Formula  Symmetry  Functional  Remark  Result
BaNb4O11  P6322  DFT (r2SCAN)  has imaginary modes  most imaginary phonon frequency -37 cm-1; highest phonon frequency 870 cm-1
Sr2Cu2TeSeF2  P4mm  DFT (r2SCAN)  has imaginary modes  most imaginary phonon frequency -18 cm-1; highest phonon frequency 367 cm-1; highest longitudinal phonon frequency at gamma 367 cm-1
monoclinic BiMgO3  No. 14  DFT (r2SCAN)  has imaginary modes  most imaginary phonon frequency -73 cm-1; highest phonon frequency 658 cm-1; highest longitudinal phonon frequency at gamma 641 cm-1
trigonal Ca9Ge3N2  No. 164  DFT (r2SCAN)  has imaginary modes  most imaginary phonon frequency -46 cm-1; highest phonon frequency 467 cm-1
LaMoO5  P21/c  DFT (r2SCAN)  has imaginary modes  most imaginary phonon frequency -48 cm-1; highest phonon frequency 968 cm-1
rhombohedral La2MgVO6  No. 148  r2SCAN+U  has imaginary modes  most imaginary phonon frequency -476 cm-1; highest phonon frequency 728 cm-1
orthorhombic Rb(H2SeO3)(HSeO3)  No. 19  DFT (r2SCAN)  has imaginary modes  most imaginary phonon frequency -25 cm-1; highest phonon frequency 2994 cm-1; highest longitudinal phonon frequency at gamma 2994 cm-1
monoclinic Sr2CuF7  No. 15  DFT (r2SCAN)  has imaginary modes  most imaginary phonon frequency -15 cm-1; highest phonon frequency 687 cm-1; highest longitudinal phonon frequency at gamma 682 cm-1
Ca3Sn2O7  Cmcm  DFT (r2SCAN)  has imaginary modes  most imaginary phonon frequency -139 cm-1; highest phonon frequency 769 cm-1; highest longitudinal phonon frequency at gamma 768 cm-1
rhombohedral BaNb2V2O11  No. 166  DFT (r2SCAN)  has imaginary modes  most imaginary phonon frequency -40 cm-1; highest phonon frequency 1026 cm-1; highest longitudinal phonon frequency at gamma 1026 cm-1
tetragonal RaPa2S5  No. 140  r2SCAN+rVV10  has imaginary modes  most imaginary phonon frequency -37 cm-1
SnS2  R-3m  r2SCAN+rVV10  has imaginary modes  most imaginary phonon frequency -16 cm-1; highest phonon frequency 364 cm-1; highest longitudinal phonon frequency at gamma 362 cm-1
K2LiIrCl6  P-3m1  r2SCAN+rVV10  has imaginary modes  most imaginary phonon frequency -12 cm-1; highest phonon frequency 385 cm-1; highest longitudinal phonon frequency at gamma 385 cm-1
Cs2MnFe(CN)6  Fm-3m  DFT (r2SCAN)  has imaginary modes  most imaginary phonon frequency -36 cm-1; highest phonon frequency 2183 cm-1
orthorhombic cesium oxotetrafluorovanadate(V)  No. 62  DFT (r2SCAN)  has imaginary modes  most imaginary phonon frequency -32 cm-1; highest phonon frequency 1086 cm-1; highest longitudinal phonon frequency at gamma 1086 cm-1
trigonal zirconium tungsten molybdate  No. 156  r2SCAN+rVV10  has imaginary modes  most imaginary phonon frequency -31 cm-1; highest phonon frequency 1040 cm-1